Computed values

monoclinic HfO2 (P21/c), F on O's site next to interstitial F, charge +1, spin 1/2, on the O site with 3 Hf at a mean 2.08 Å, about C1 symmetry, nucleus: O with 3 Hf at 2.07 to 2.16 Å and 1 O at 2.22 Å, 2.22 Å from the atom with the most spin; r2SCAN on HSE06 geometries (remark: a lower, rearranged state exists); ¹⁷O quadrupole coupling constant: -3.35 MHz; atomic spin population (Voronoi partitioning): 0.230 electrons
monoclinic hafnium zirconate (Pc, no. 7), Zr-site La (La_{Zr}), polar orthorhombic phase, Hf and Zr in alternate (001) planes, charge +2, spin 3/2, about C1 symmetry, nucleus: O with 1 Hf at 2.09 Å, 1 O at 2.09 Å, 1 Zr at 2.14 Å and 1 La at 2.32 Å, 5.2 Å from the atom with the most spin; r2SCAN on HSE06 geometries (remark: a lower, rearranged state exists; the ground state is unsure; the defect's images may have set the spin's place); ¹⁷O quadrupole coupling constant: -8.06 MHz; atomic spin population (Voronoi partitioning): 0.495 electrons
m-zirconium(IV) oxide, N in an interstitial position (N_{i}), charge +2, spin 1/2, about C1 symmetry, nucleus: O with 1 N at 1.36 Å and 3 Zr at 2.26 to 2.44 Å, 1.36 Å from the atom with the most spin; r2SCAN on HSE06 geometries; ¹⁷O quadrupole coupling constant: -11.8 MHz; atomic spin population (Voronoi partitioning): 0.120 electrons
c-diindium trioxide, In vacancy (V_{In}), charge +2, spin 3/2, on the In site with 6 O at a mean 2.19 Å, about C2 symmetry, nucleus: O with 1 O at 1.31 Å and 1 In at 2.47 Å, 3.51 Å from the atom with the most spin, mean of 2 alike; DFT-HSE06 (remark: a lower, rearranged state exists; the state is in doubt; the ground state is unsure; the sign means little, as η is near 1); ¹⁷O quadrupole coupling constant: -14.0 MHz; electric field gradient asymmetry parameter: 0.98